1. rhombohedral Na3CrH6 (R-3, no. 148): r²SCAN absolute value of the nuclear quadrupole coupling constant of hydrogen 0.056 MHz, position of the highest-frequency peak in the hydrogen NQR spectrum 0.043 MHz
2. monoclinic Mg2Cu2In (C2/m, no. 12): r²SCAN absolute value of the nuclear quadrupole coupling constant of copper 23.5 MHz, position of the highest-frequency peak in the copper NQR spectrum 12.4 MHz, electric field gradient (EFG) Vzz at indium nuclei 18.8 ×10²¹ V/m², asymmetry parameter of the electric field gradient at In 0.42, absolute value of the nuclear quadrupole coupling constant of indium 350 MHz, position of the highest-frequency peak in the indium NQR spectrum 57.5 MHz
3. tetragonal La2MgIn (P4/mmm, no. 123): r²SCAN absolute value of the nuclear quadrupole coupling constant of magnesium 1.67 MHz, position of the highest-frequency peak in the magnesium NQR spectrum 0.502 MHz, electric field gradient (EFG) Vzz at indium nuclei 1.03 ×10²¹ V/m², asymmetry parameter of the electric field gradient at In 0.00, absolute value of the nuclear quadrupole coupling constant of indium 19.3 MHz, position of the highest-frequency peak in the indium NQR spectrum 3.21 MHz
4. monoclinic TlCdVBr6 (C2, no. 5): r2SCAN+U+rVV10 absolute value of the nuclear quadrupole coupling constant of vanadium 7.93 MHz, position of the highest-frequency peak in the vanadium NQR spectrum 1.56 MHz